compound & system & theory & remark & result \\
\hline
the reactant complex of the gas-phase abstraction Pt(CH3)2(cod) + OH → Pt(CH2)(CH3)(cod) + H2O & doublet; cod: 1,5-cyclooctadiene & ωB97X-D3(BJ) & - & S$_{rel}$ (298 K, 1 bar, separated reactants as zero) -143.6 J/(mol K); r_Pt–O (extra reactant–reactant bond) 2.00 Å; Mayer bond index of the additional Pt–O bond joining the two reactants 0.86; sum of Hirshfeld charges on the atoms of the first reactant 0.31 e; net spin population on the first reactant fragment 0.89 \\
gas-phase reaction cyclo[C(CHCH3)CHCHCHCH] → cyclo[C(CHCH2)CHCHCHCH] + H & - & CCSD(T)//PBE0-D3(BJ) & - & enthalpy change for the reaction at 298 K 336.2 kJ mol⁻¹ \\
Ru(0001) with one fcc-bound H atom per top-layer Ru atom & C atom (in C9H24NO3Si, which has no bond to the surface; bonded to 2 H and 2 C) of reacted (3-aminopropyl)triethoxysilane (turned into C9H24NO3Si (with H from the slab, with no bond to the surface)), at a coverage of 0.63/nm² & r2SCAN on r2SCAN+rVV10 geometries & other products may be lower; the hole is probably overscreened in this small cell & final-state partial charge on C from Bader analysis, including the charge of the core hole -1.04 e; Bader electron gain ΔN of the adsorbate in response to core ionization (overestimates the transferred charge) 0.23 \\
melt-quenched amorphous InGaZnO$_{4}$ (quench rate 270 K/ps) & In atom (neighbours O at 2.04, 2.12, 2.22, 2.28 and 2.48 Å; nearest metal Ga at 2.99 Å; 2.04 Å from the defect) with the most spin in its sphere at an O vacancy (charge +1; the missing O was bonded to 2 In and 2 Zn; nearest metals Zn at 1.8 Å, In at 2.0 Å, Zn at 2.1 Å, In at 2.4 Å and Ga at 3.4 Å) & HSE06 on r2SCAN geometries & a learned potential made the glass; it may ionize in a larger cell; this form is never the stable one in HSE06 & s-orbital spin population in the atom's PAW sphere 0.090 electrons; n$_{p}$↑ − n$_{p}$↓ within the atomic PAW sphere 0.047 electrons; d contribution to the atomic spin moment inside the PAW sphere 0.007 electrons \\